At the r²SCAN level, Ti3AuC (Cmcm) shows a Drude plasma energy ħΩ_p of 2.98 eV, a r.m.s. Fermi speed of 2.75 ×10⁵ m/s, a figure of merit ρ_0λ of 15.9 ×10⁻¹⁶ Ω m², a minimum plasma energy ħω_p of 1.72 eV, a largest principal value of ω_p of 3.57 eV and a product of resistivity and electron mean free path along the most favourable axis of 11.8 ×10⁻¹⁶ Ω m².